DFT results

crystal  symmetry  system  method  remark  result
Mo<sub>6</sub>C<sub>5</sub>  C2/m  biaxially strained by -0.8% in the (001) plane  DFT (PBE)  -  volume 11.3 Å³/atom
Cu<sub>2</sub>Sb<sub>2</sub>S<sub>5</sub>  P-3m1  -  DFT (LDA)  doubtful  density of states within about 0.2 eV of the Fermi level 0.592 states/eV per atom
Cr<sub>2</sub>Hf<sub>4</sub>CN  P-3m1  -  TPSS  -  net magnetic moment 0.60 μB/atom
half-Heusler BiNiY  -  -  vdW-DF2  -  formation energy -0.61 eV/atom
LaYAl2O6  R32  -1% uniaxial strain along [0001]  DFT (PBE)  -  energy relative to the unstrained cell 1.166 meV/atom; uniaxial stress, positive in tension -3.349 GPa
WHfO<sub>4</sub>  P4/mmm  -  DFT (PBE)  -  density of states within about 0.2 eV of the Fermi level 0.702 states/eV per atom
Ti<sub>2</sub>Ge<sub>2</sub>TeO  P4mm  -  DFT (PBEsol)  doubtful  density of states within about 0.2 eV of the Fermi level 0.246 states/eV per atom
Bi2AsSb3Se4Te5  -  sheet, -2.4% uniaxial strain along a shortest lattice vector  DFT (LDA)  -  energy relative to the unstrained cell 3.743 meV/atom; uniaxial stress, positive in tension -1.749 N/m
SnGeSi2O8  Cmm2  -  DFT (PBE)  -  calculated band gap 2.11 eV
Zn<sub>2</sub>CdO<sub>3</sub>  P6<sub>3</sub>mc  +2.4% [0001] uniaxial strain, lateral dimensions fixed  DFT (r2SCAN)  -  energy relative to the unstrained cell 5.114 meV/atom; uniaxial stress, positive in tension 5.160 GPa
NiTiHf<sub>2</sub>Si<sub>4</sub>  Pm  -  DFT (r2SCAN)  -  calculated band gap 0.00 eV
SnVTiS<sub>6</sub>  -  two-dimensional structure  DFT (PBEsol)  -  work function 5.87 eV
LaGdO<sub>3</sub>  P3m1  -  SevenNet-0 (machine-learned potential)  -  elastic constant C44 52.91 GPa; Poisson's ratio (Hill average) 0.387; longitudinal speed of sound in a polycrystal 4.595 km/s; transverse speed of sound in a polycrystal 1.973 km/s; elastic Debye temperature 265.9 K
strontium subnitride (Sr<sub>2</sub>N)  R-3m  +2.4% uniaxial strain parallel to [0001]  WC  -  volume 28.5 Å³/atom
Al4PAs3  P3m1  -  DFT (PBE)  -  hole mass (harmonic mean over directions) 0.304 m_e; shear modulus (Hill average) 40.21 GPa; Young's modulus (Hill average) 101.4 GPa; elastic constant C11 130.1 GPa; elastic constant C12 47.69 GPa
ZrTi6N7  C2/m  +0.8% biaxial strain in the (001) plane  DFT (r2SCAN)  -  volume 10.0 Å³/atom
MoZr2C2N  P3m1  -  PET-OMAD-S (machine-learned potential)  -  volume 11.5 Å³/atom
PdO  P42/mmc  on the lattice of NiO  SevenNet-0 (machine-learned potential)  -  lowest optical phonon at the zone centre (negative if imaginary) 90.00 cm⁻¹
TaBiCa<sub>2</sub>O<sub>6</sub>  P4/mmm  -  SevenNet-0 (machine-learned potential)  -  volume 15.1 Å³/atom
SnGeSSe3  P3m1  +2% uniaxial strain along [1-100], other dimensions held  hybrid DFT (HSE06)  -  calculated band gap 0.60 eV
TaLaSn<sub>2</sub>O<sub>6</sub>  Pmm2  -  SevenNet-0 (machine-learned potential)  -  formation energy -2.27 eV/atom
Si5Ge3Sn2  R3m  -  rev-vdW-DF2  doubtful: it includes the strain energy of another functional's geometry  formation energy 0.12 eV/atom
lithium niobate (LiNbO<sub>3</sub>)  C2/m  -  DFT (PBE)  -  hole mass (harmonic mean over directions) 1.490 m_e
GaAlPAs  Pmc2<sub>1</sub>  at 2 GPa  DFT (PBEsol)  doubtful  mean electronic relative permittivity 10.13; long-wavelength refractive index (mean over directions) 3.183